Simulation summary

We ran GGA-PBEsol on neutral interstitial aluminum (Al_i) in trigonal TlMnAlF6 (No. 149) (27 atoms per supercell, pure elements as reference) (remark: doubtful: the cell isn't fully relaxed) and found that its ΔE_f is 2.27 eV.

We ran r²SCAN on a nickel-for-vanadium substitution (Ni_V) in orthorhombic V2O5 (No. 59) (site fraction 1/8) and found that its unit-cell parameter a is 3.528 Å, its b-axis length is 11.59 Å, its c-axis lattice parameter is 4.238 Å, its mean distance between the dopant and its 5 nearest neighbours is 1.823 Å and its volumetric strain based on volume per atom is -2.865 %.

When LaScNi2Sn2 (C2/m) is calculated with HSE06, the DOS near E_F (about ±0.4 eV) is 0.363 states/eV per atom.

We ran r2SCAN+rVV10 on a mercury-for-indium substitution (Hg_In) in wolframite-type InVO4 (site fraction 1/4) and found that its substitution energy is 5.14 eV.

When the (010) face of orthorhombic TiAl2 (No. 59) (d_slab = 9.4 Å) is calculated with GGA-PBEsol, the surface energy per unit area is 1.67 J/m2.

We ran LDA on tetragonal LaTiSnO6 (No. 82) and found that its atomic volume is 13.1 Å^3/atom.

We ran GGA-PBEsol on YScAl2N4 (R3m) and found that its lowest zone-center optical phonon frequency (negative if imaginary) is 129.8 cm^-1.

When the (11-20) face of rhombohedral Ru2CoNi (No. 166) (d_slab = 5.2 Å) is calculated with HSE06, the DOS near E_F (about ±0.2 eV) is 0.436 states/eV per atom, the spin polarisation in the vicinity of the Fermi level is 0.24 % and the largest atomic spin magnetic moment is 2.232 μ_B.

When the neutral platinum vacancy (VPt) in tetragonal Ca2PtPd3Al4 (No. 115) (40 atoms per supercell, pure elements as reference) is calculated with r2SCAN+rVV10, the ΔE_f is 2.18 eV.

We ran PET-OMAD-S (machine-learned potential) on the neutral tellurium vacancy (VTe) in rhombohedral La2TeH4 (No. 166) (49 atoms per supercell, pure elements as reference) and found that its ΔE_f is 2.18 eV.

We ran LDA on the (11-20) surface of Pb2SnSTe2 (P-3m1) (8.8 Å film) and found that its calculated minimum direct band gap is 0.847 eV.

We ran r²SCAN on a zirconium-for-titanium substitution (ZrTi) (site 2 of 2) in orthorhombic Ti3NbGe8 (No. 21) (site fraction 1/6) and found that its DOS near E_F (about ±0.4 eV) is 0.307 states/eV per atom.